Computed values

Task: estimate the PBEsol ΔSCF on r2SCAN+rVV10 geometries result for a surface Hf atom (bonded to 6 O, and to Cl of the adsorbate; 1.8 Å below the adsorbate-free surface's top heavy atom; one of 2 alike) beside intact adsorbed InCl3 on hydroxylated monoclinic HfO₂(1̄11) surface (2.3 terminal OH/nm², 2.3 bridging OH/nm²) (0.76 nm⁻² coverage) (remark: its lab check passed, but had no case like this; its calibration, in a metal, may not carry over; less sure for a transition metal in a compound).
Answer: E_B(Hf 4f7/2) (adsorbate-free surface E_vac = 0, calibrated to one experimental line) 21.06 eV